First-principles data

ZrTaF6 (I4/mmm, no. 139) (cell parameters taken from ZrVF6) was studied in PBEsol, where its DOS within ~0.4 eV of EF equals 0.678 states/eV per atom.